Computed values

NaGeAs in R3m by AM05 (remark: doubtful: it includes the strain energy of another functional's geometry) -> heat of formation -0.26 eV/atom
Mo2CaO5 in P2_1/m, -1.5% (100) biaxial strain by PET-MAD-S 1.6 (machine-learned potential) (remark: without LO-TO splitting) -> highest optical phonon frequency at Γ 810 cm-1